OH-terminated α-cristobalite SiO2(101) with 4.9 single Si-OH groups per nm², band of the bend of OH bonded to Ta (mixed with the antisymmetric Ta-O stretch of OH bonded to Ta; the 3rd highest in wavenumber of 3 such; one mode per cell) at the reacting site before the step Ta-O-H* + HfCl4 → Ta-O-HfCl3* + HCl (earlier: TaCl5 binds at O-H and loses Cl as HCl, then H2O replaces the grafted group's Cl with OH, releasing HCl (four times)), 1.6 nm² cell by DFT (PBEsol) (remark: not checked against measurements) → I_IR per cell (E ⊥ surface) 15 km/mol